Calculated properties

HSEsol+SOC run on NbTa3 (P4_2/mmc), with the lattice vectors of NbW3 finished: calculated band gap = 0.00 eV